- C substituting for Si close to the interface between SiO2 and 4H-SiC(11-20), 2.0 Å from interface 2 in a-SiO2, coordinated by 1 C and 3 O: HSE06 hybrid DFT (remark: one site in one model; shallow levels aren't counted) stable charge state q at E_F = E_V (4H-SiC) 1 e, most stable charge state when E_F lies at the CBM of 4H-SiC 0.00 e